DFT results

When the loss of SiI$_{3}$ from cyclo[CH(SiI$_{3}$)CHCHCHCH](a) to give Cp(a) + SiI$_{3}$(a) on tetragonal-phase MoSi$_{2}$ (Si-terminated (112) surface) is calculated with harmonic transition-state theory on rev-vdW-DF2 (remark: this method missed its lab check on barriers; the surface itself rearranges), the base-10 logarithm of the per-site reverse rate constant in s⁻¹ at 300 °C and unit coverages is 1.4.

When SiH$_{4}$(a) → SiH$_{3}$(a) + H(a) on the Mo(321) facet is calculated with harmonic transition-state theory on RPBE//rev-vdW-DF2 (remark: the path may rise further; it probably has a faster way to split; only an estimate, as no saddle converged; a reactant or product has no intact minimum), the base-10 logarithm of the per-site reverse rate constant in s⁻¹ at 300 °C and unit coverages is 3.8.

When HCOOH* dissociation to CHOH* and O* on the PhEt-covered Ru(0001) surface (1.3 PhEt/nm²) (1.59 nm² cell, PhEt: ethylbenzene) is calculated with harmonic transition-state theory on r²SCAN+rVV10//rev-vdW-DF2 (remark: the same calculation in rev-vdW-DF2 missed its lab check on clean surfaces' barriers; an adsorbed state may be short-lived), the base-10 logarithm of the per-site reverse rate constant in s⁻¹ at 300 °C and unit coverages is 3.6.

We ran harmonic transition-state theory on r²SCAN+rVV10//rev-vdW-DF2 on the H$_{2}$O + F → HF + OH reaction with all species adsorbed on Rh(111) (remark: the same calculation in rev-vdW-DF2 missed its lab check on barriers; the slab's lower magnetic state isn't used) and found that its base-10 logarithm of the per-site reverse rate constant in s⁻¹ at 300 °C and unit coverages is 12.7.

We ran harmonic transition-state theory on optB88-vdW//rev-vdW-DF2 on scission of surface-bound Al(CH$_{3}$)$_{3}$Br into surface-bound Al(CH$_{3}$)$_{2}$Br and CH$_{3}$ on the Al/Sc termination of Al$_{3}$Sc(111) (remark: the same calculation in rev-vdW-DF2 missed its lab check on barriers; an earlier saddle may be higher) and found that its base-10 logarithm of the per-site reverse rate constant in s⁻¹ at 300 °C and unit coverages is 6.0.

When the reaction (CH3)2NNH2* → CH3N(CH2)NH2* + H* on Cu(111) is calculated with harmonic transition-state theory on RPBE//rev-vdW-DF2, the base-10 logarithm of the per-site reverse rate constant in s⁻¹ at 300 °C and unit coverages is 10.7 and the log10 of the reactive sticking probability at 300 °C is -15.4.

When SiHI$_{2}$* dissociation into SiHI* and I* on the Si-terminated C49-TiSi$_{2}$(021) surface (a < c < b) is calculated with harmonic transition-state theory on r²SCAN+rVV10//rev-vdW-DF2 (remark: the same calculation in rev-vdW-DF2 missed its lab check on barriers; the saddle has no imaginary mode on a rigid slab; the surface itself rearranges), the base-10 logarithm of the per-site reverse rate constant in s⁻¹ at 300 °C and unit coverages is 5.6.

We ran harmonic transition-state theory on r²SCAN+rVV10//rev-vdW-DF2 on the elementary step Mo((CH$_{3}$)$_{3}$CNH)(NH)* → Mo(NH)* + (CH$_{3}$)$_{3}$CNH* over β-Mo$_{2}$N(001) with mixed Mo/N termination (remark: the same calculation in rev-vdW-DF2 missed its lab check on barriers; the program warned about an electronic state; no saddle was found on the path) and found that its base-10 logarithm of the per-site reverse rate constant in s⁻¹ at 300 °C and unit coverages is 12.9.

When the reaction TiCp2* → Ti(Cp)* + (Cp)* on Al-terminated Al3Ti(110) is calculated with harmonic transition-state theory on RPBE//rev-vdW-DF2, the base-10 logarithm of the per-site reverse rate constant in s⁻¹ at 300 °C and unit coverages is 5.0.

We ran harmonic transition-state theory on r²SCAN+rVV10//rev-vdW-DF2 on the reaction cyclo[CCCHCHCH]* → CCHCHCHC* on Al/Co-terminated CoAl(110) (remark: the same calculation in rev-vdW-DF2 missed its lab check on barriers; the energy of spin polarization is rev-vdW-DF2's; the slab's lower magnetic state isn't used) and found that its log10 of the reverse rate coefficient in s⁻¹ at 300 °C is -2.5.

We ran harmonic transition-state theory on optB88-vdW//rev-vdW-DF2 on Zn(C$_{2}$H$_{5}$)Cl* → ZnCl* + C$_{2}$H$_{5}$* on Co(0001) (remark: the same calculation in rev-vdW-DF2 missed its lab check on barriers; only an estimate, as no saddle converged; a reactant or product has no intact minimum) and found that its base-10 logarithm of the per-site reverse rate constant in s⁻¹ at 300 °C and unit coverages is 6.3.

We ran harmonic transition-state theory on r²SCAN+rVV10//rev-vdW-DF2 on the dissociation of adsorbed AlFI into adsorbed AlI and F on the Al/Rh-terminated RhAl(110) surface (remark: the same calculation in rev-vdW-DF2 missed its lab check on barriers) and found that its base-10 logarithm of the per-site reverse rate constant in s⁻¹ at 300 °C and unit coverages is 9.8.

When the surface reaction SiCl$_{3}$N(C(CH$_{3}$)(NCH(CH$_{3}$)$_{2}$))(CH(CH$_{3}$)$_{2}$)(ads) → SiCl$_{2}$N(C(CH$_{3}$)(NCH(CH$_{3}$)$_{2}$))(CH(CH$_{3}$)$_{2}$)(ads) + Cl(ads) on NiSi$_{2}$(111) (Si termination) is calculated with harmonic transition-state theory on RPBE//rev-vdW-DF2 (remark: the saddle is mainly another motion than the bond's breaking), the base-10 logarithm of the per-site reverse rate constant in s⁻¹ at 300 °C and unit coverages is -5.5 and the log10 of the reactive sticking probability at 300 °C is -28.5.

We ran harmonic transition-state theory on optB88-vdW//rev-vdW-DF2 on the reaction AlH2(acac)* → AlH(acac)* + H* on Ir(111) (acac: acetylacetonate) (remark: the same calculation in rev-vdW-DF2 missed its lab check on barriers) and found that its base-10 logarithm of the per-site reverse rate constant in s⁻¹ at 300 °C and unit coverages is 12.1 and its log10 of the reactive sticking probability at 300 °C is 0.0.

We ran harmonic transition-state theory on r²SCAN+rVV10//rev-vdW-DF2 on the reaction Si3H8* → SiH3SiH2* + SiH3* on Si-terminated IrSi(011) (axes b < a < c) (remark: the same calculation in rev-vdW-DF2 missed its lab check on barriers; an adsorbate has partly split; it probably has a faster way to split; only an estimate, as no saddle converged) and found that its base-10 logarithm of the per-site reverse rate constant in s⁻¹ at 300 °C and unit coverages is -15.0.

When the reaction COH* → OH* + C* on Si-terminated CoSi2(111) is calculated with harmonic transition-state theory on optB88-vdW//rev-vdW-DF2 (remark: the same calculation in rev-vdW-DF2 missed its lab check on barriers; the surface itself rearranges; a lower minimum than the products' lies just after the saddle), the base-10 logarithm of the per-site reverse rate constant in s⁻¹ at 300 °C and unit coverages is 2.7.

When scission of surface-bound SiH$_{3}$SiH$_{2}$SiH$_{2}$ into surface-bound SiH$_{2}$SiH$_{2}$ and SiH$_{3}$ on the Co/Si termination of CoSi(100) is calculated with harmonic transition-state theory on optB88-vdW//rev-vdW-DF2 (remark: the same calculation in rev-vdW-DF2 missed its lab check on barriers), the base-10 logarithm of the per-site reverse rate constant in s⁻¹ at 300 °C and unit coverages is 10.1.

When the dissociation of Si$_{3}$H$_{8}$* into SiH$_{3}$SiHSiH$_{3}$* and H* on the Si-terminated TiSi(210) surface (lattice parameters b < c < a) is calculated with harmonic transition-state theory on RPBE//rev-vdW-DF2 (remark: it probably has a faster way to split), the base-10 logarithm of the per-site reverse rate constant in s⁻¹ at 300 °C and unit coverages is 7.6 and the log10 of the reactive sticking probability at 300 °C is -3.1.

We ran harmonic transition-state theory on r²SCAN+rVV10//rev-vdW-DF2 on scission of surface-bound SiI$_{2}$CH$_{2}$CHCH$_{2}$ into surface-bound CH$_{2}$CHCH$_{2}$ and SiI$_{2}$ on the Ni/Si termination of NiSi(111) (remark: the same calculation in rev-vdW-DF2 missed its lab check on barriers; the surface itself rearranges; a bond is so stretched that an adsorbate may be little more than its pieces; no saddle was found on the path) and found that its base-10 logarithm of the per-site reverse rate constant in s⁻¹ at 300 °C and unit coverages is -5.0.

We ran harmonic transition-state theory on rev-vdW-DF2 on the reaction Al(C2H5)3F* → Al(C2H5)2F* + C2H5* on Al/Ir-terminated IrAl(110) (remark: this method missed its lab check on barriers) and found that its base-10 logarithm of the per-site reverse rate constant in s⁻¹ at 300 °C and unit coverages is 4.4.

When the reaction NbI* + H* → Nb* + HI* on Si-terminated NbSi2(10-12) is calculated with harmonic transition-state theory on RPBE//rev-vdW-DF2 (remark: the surface itself rearranges), the base-10 logarithm of the per-site reverse rate constant in s⁻¹ at 300 °C and unit coverages is 13.1.

When the reaction chain-C6* → 2 CCC* on Al-terminated θ-CuAl2(001) (chain-C6: a chain of bare carbon atoms) is calculated with harmonic transition-state theory on optB88-vdW//rev-vdW-DF2 (remark: the same calculation in rev-vdW-DF2 missed its lab check on barriers; the surface itself rearranges; a much lower path may exist), the base-10 logarithm of the per-site reverse rate constant in s⁻¹ at 300 °C and unit coverages is 0.8.

When splitting of chemisorbed SiH$_{2}$Cl$_{2}$ into adsorbed SiH$_{2}$Cl and a chlorine adatom on Si-terminated WSi$_{2}$(112) with the tetragonal structure is calculated with harmonic transition-state theory on RPBE//rev-vdW-DF2, the base-10 logarithm of the per-site reverse rate constant in s⁻¹ at 300 °C and unit coverages is -3.9 and the log10 of the reactive sticking probability at 300 °C is -10.8.

We ran harmonic transition-state theory on RPBE//rev-vdW-DF2 on the reaction HI* → H* + I* on Al/Ni-terminated NiAl(110) precovered with 4.3 I per nm² (0.94 nm² cell) and found that its base-10 logarithm of the per-site reverse rate constant in s⁻¹ at 300 °C and unit coverages is 5.7.